First-principles data

## O/Ir(100) with 3.4 O atoms nm⁻² adsorbed on the originally clean surface, 1.18 nm² surface cell
r²SCAN+rVV10 results
remark: from a provisional projection
mean O-Ir ICOHP (added O bonded to 2 Ir): -4.92 eV
mean O-Ir bond order ICOBI (added O bonded to 2 Ir): 0.62